DFT results

When SiH2(NEt2)2 adsorbed on bare TiN(100) (coverage 0.56 per nm², intact) is calculated with r²SCAN+rVV10, the shortest N_ads–Ti_surf bond distance is 2.48 Å, the shortest H_ads–Ti_surf bond distance is 2.00 Å, the shortest Si_ads–N_surf bond distance is 1.76 Å, the largest change in Si–H bond distance upon adsorption is 0.111 Å, the largest change in Si–N bond distance upon adsorption is 0.109 Å and the largest change in C–N bond distance upon adsorption is 0.029 Å.